DFT results

1. Zr2Pt9Ga (space group P4/mmm): r²SCAN worst-axis ρ0λ 34.8 ×10⁻¹⁶ Ω m²
2. Li3Ca2YbPb3 (space group P-6m2, #187): r²SCAN worst-axis ρ0λ 111 ×10⁻¹⁶ Ω m²
3. LaCu5Zn7 (space group Imm2, #44): r²SCAN worst-axis ρ0λ 15.0 ×10⁻¹⁶ Ω m²
4. Ti4Ni3Pd2 (space group C2/m, #12): r²SCAN worst-axis ρ0λ 24.7 ×10⁻¹⁶ Ω m², current spin polarisation P 10 %
5. PdTe2Se2 (space group C2/m, #12): r2SCAN+rVV10 worst-axis ρ0λ 39.5 ×10⁻¹⁶ Ω m²
6. V4InC3 (space group P63/mmc, #194): r²SCAN worst-axis ρ0λ 55.2 ×10⁻¹⁶ Ω m²
7. AgZn3Al (space group Cm, #8): r²SCAN worst-axis ρ0λ 12.3 ×10⁻¹⁶ Ω m²
8. TaV4Mo5 (space group P4/mmm, #123): r²SCAN worst-axis ρ0λ 7.96 ×10⁻¹⁶ Ω m²